Simulation summary

mBEEF predicts that Br substituting for Se in a sheet of PtSSe (1 in 12) (remark: doubtful) has a work function of 5.21 eV.

r²SCAN gives the (110) surface of TaVRuAl (F-43m) (4.4 Å film) a work function of 4.44 eV.

LDA predicts that a tetragonal LaPdNiSb2(100) slab (P4/nmm) (d_slab = 4.6 Å) has a work function of 4.35 eV.

HSE06 gives a trigonal CoAl(11-20) slab (P3m1) (d_slab = 5.3 Å) a work function of 4.15 eV.

r²SCAN gives a rhombohedral TiCoSi4(11-20) slab (R-3m) (d_slab = 7.2 Å) a work function of 4.65 eV.

vdW-DF gives the (11-20) surface of LaYNi4Sn2 (P-6m2) (6.5 Å film) a work function of 3.34 eV.

r²SCAN gives an orthorhombic SrNiGe2(001) slab (Cmcm) (d_slab = 8.3 Å) a work function of 3.67 eV.

r²SCAN+SOC predicts that a monoclinic TaMo10(110) slab (C2/m) (d_slab = 8.3 Å) has a work function of 4.07 eV.